| Formula | Space group | System | Theory | Remark | Energy of formation [eV/atom] |
|---|---|---|---|---|---|
| Hf3ZrIn2C2 | P-3m1 | - | optB88-vdW | doubtful: it includes the strain energy of another functional's geometry | -0.8 |
| AgS₂TaO₇ | Cmcm | - | vdW-DF2 | doubtful: it includes the strain energy of another functional's geometry | -1.7 |
| RhRuCa₂O₆ | C2/m | - | r2SCAN | doubtful: the cells may be in different spin or electronic states, so their differences needn't come from the stated change | -2.0 |
| FrAg2CuSe2 | C2/m | - | PBEsol | - | -0.4 |
| Li₃Ag₂Au₄ | C2/m | - | r2SCAN | doubtful: it includes the strain energy of another functional's geometry | -0.3 |
| HgK₂SiTe₄ | P4/nbm | P-42m order with 100% unlike pairs | SevenNet-0 (machine-learned potential) | - | -0.6 |
| TaHf₈ | I4/mmm | - | r2SCAN | - | 0.1 |
| Cd₂Mg₂S₃Se | P4/mmm | - | r2SCAN | - | -1.1 |